DFT results

K₃B₂TaNb₂O₁₂ (No. 38) by DFT (r2SCAN) -> E_mix (ref. K₃B₂Ta₃O₁₂ and K₃B₂Nb₃O₁₂, both P6̄2m) 0.017 meV per atom
Hf₂SSeTe₂ (No. 8), 2D form, 4 monolayers by r²SCAN+rVV10 -> computed VBM–CBM gap 0.0 eV